With r²SCAN, we obtain for orthorhombic La3PtGe (space group Pnma) a ΔHf of -0.93 eV/atom.

With r²SCAN, we obtain for Ru3CuAl4 (space group Pmmm) a ΔHf of -0.69 eV/atom.

Calculations on monoclinic Y6InSe5 (space group C2/m) with r²SCAN+rVV10 yield a ΔHf of -1.81 eV/atom.

With r²SCAN+U+rVV10, we obtain for triclinic KCu2TiCl8 (space group P-1) a ΔHf of -1.37 eV/atom.

Calculations on Zr4Nb2In3C3 (space group C2/c) with r²SCAN yield a ΔHf of -0.74 eV/atom.

With r²SCAN, we obtain for orthorhombic CaFe2Ge3 (space group Cmcm) a ΔHf of -0.15 eV/atom.

With r²SCAN+rVV10, we obtain for orthorhombic FeV2Se5 (space group Cmcm) a ΔHf of -0.71 eV/atom.

Calculations on monoclinic NaBaP3O6N3H3 (space group C2/m) with r²SCAN yield a ΔHf of -1.80 eV/atom.

Calculations on monoclinic AgMnPtO6 (space group C2/c) with r²SCAN yield a ΔHf of -0.81 eV/atom.

With r²SCAN, we obtain for rhombohedral Am6WO12 (space group R-3) a ΔHf of -3.13 eV/atom.

Calculations on orthorhombic MgHf2Ti2 (space group Cmmm) with r²SCAN yield a ΔHf of 0.07 eV/atom.

With r²SCAN, we obtain for monoclinic KNaBe2F6 (space group C2/c) a ΔHf of -3.36 eV/atom.